{"formula": "Ga2AlP3", "sg": "P3m1", "case": "neutral P vacancy (site 4 of 6), 36-atom cell", "xc": "PBE+D4", "remark": "doubtful", "cell spin magnetic moment [μB]": 0.250, "maximum site-projected spin moment [μB]": 0.063}
{"formula": "ordered Ga1.5Al0.5O3", "sg": "Cm", "case": "nitrogen replacing oxygen (site 3 of 6), 4.17% N doping", "xc": "r²SCAN", "cell spin magnetic moment [μB]": 1, "maximum site-projected spin moment [μB]": 0.518}
{"formula": "Sc4GaAl3N8", "sg": "Pm", "case": "neutral Al vacancy (site 1 of 3), 32-atom cell", "xc": "r²SCAN", "remark": "doubtful: the moment doesn't fit the electron count, so bands are partly filled on this k-mesh", "cell spin magnetic moment [μB]": 1.76, "maximum site-projected spin moment [μB]": 0.228}
{"formula": "MnZnO2", "sg": "P1", "case": "neutral zinc vacancy (site 1 of 2), 32-atom supercell", "xc": "revPBE", "remark": "doubtful: the moment doesn't fit the electron count, so bands are partly filled on this k-mesh", "cell spin magnetic moment [μB]": 1.814, "maximum site-projected spin moment [μB]": 4.358}
{"formula": "LiCrS2", "sg": "C2/m", "case": "neutral chromium vacancy, 32-atom supercell", "xc": "AM05", "cell spin magnetic moment [μB]": 2.096, "maximum site-projected spin moment [μB]": 2.562}
{"formula": "GaAlN2", "sg": "Pmc21", "case": "neutral N vacancy (site 2 of 2), 32-atom cell", "xc": "PW91", "remark": "doubtful: the moment doesn't fit the electron count, so bands are partly filled on this k-mesh", "cell spin magnetic moment [μB]": 0.852, "maximum site-projected spin moment [μB]": 0.102}
{"formula": "ordered Zr0.5Ti0.5GeO4", "sg": "Immm", "case": "neutral zirconium vacancy, 48-atom supercell", "xc": "r²SCAN", "cell spin magnetic moment [μB]": 3.918, "maximum site-projected spin moment [μB]": 0.780}
{"formula": "Mo2S3Te", "sg": "P3m1", "case": "neutral S vacancy (site 2 of 3), 24-atom cell", "xc": "HSEsol", "remark": "doubtful", "cell spin magnetic moment [μB]": 0.500, "maximum site-projected spin moment [μB]": 0.256}
{"formula": "YInN2", "sg": "Imm2", "case": "Cd substituting for Y (site 3 of 4), 1 in 8", "xc": "GGA-PBE", "remark": "doubtful", "cell spin magnetic moment [μB]": 0.995}
{"formula": "Sr3P4", "sg": "Cc", "case": "germanium replacing phosphorus (8-fold site), 1 out of 16", "xc": "GGA-PBE", "remark": "doubtful: the moment doesn't fit the electron count, so bands are partly filled on this k-mesh", "cell spin magnetic moment [μB]": 0.553, "maximum site-projected spin moment [μB]": 0.156}
{"formula": "TaCo2", "sg": "R-3m", "case": "neutral Co vacancy (site 2 of 2), under +1% of biaxial strain in the (111) plane, 24-atom cell", "xc": "GGA-PBEsol", "remark": "doubtful", "cell spin magnetic moment [μB]": 0.738}
{"formula": "C", "case": "substitutional arsenic in a sheet, 1 out of 32", "xc": "GGA-PBEsol", "remark": "doubtful", "cell spin magnetic moment [μB]": 1}